Simulation summary

MACE-MPA-0 (machine-learned potential) gives Au3Ag7 (C2/m) a bulk modulus B_0 of 94 GPa.